Simulation summary

| formula | space group | case | functional | remark | result | experiment |
|---|---|---|---|---|---|---|
| diamond cubic elemental silicon | Fd-3m | rhodium at an interstitial site, charge 0, spin 1/2, about C2v symmetry, nucleus: Si with 4 Si at 2.35 to 2.36 Å, 4.44 Å from the atom with the most spin, mean of 4 alike | DD-PBE0 on HSE06 geometries | sensitive to the k-mesh | Voronoi spin population of the atom 0.015 electrons | - |
| gas-phase bond fission of SnCl2Br2 yielding SnClBr2 + Cl | - | - | CCSD(T)//ωB97X-D3(BJ) | not checked against measurements | bond dissociation energy at 0 K 3.53 eV | - |
| gas-phase reaction Si(NEtMe)4 → SiH(NEtMe)3 + MeN=CHMe | - | - | ωB97M-V//PBE0-D3(BJ) | not checked against measurements | ΔH_298K for the reaction 152.8 kJ/mol; Gibbs energy change on reaction at 298 K and 1 bar 91 kJ/mol; Gibbs energy change on reaction at 500 K and 1 bar 48 kJ/mol; Gibbs energy change on reaction at 700 K and 1 bar 6 kJ/mol | - |
| titanium(III) nitride (221) | Fm-3m | N-terminated (111) vicinal, no reconstruction, 2nd-lowest-energy step termination at mid-range μ in PBEsol, lowest CN = 2 (N), N step excess of +0.33 atoms per period over bulk and terrace contributions | RPBE on rescaled PBEsol geometries | not checked against measurements | workfunction 7.11 eV | TiN (Fm-3m): work function = 4.6 eV |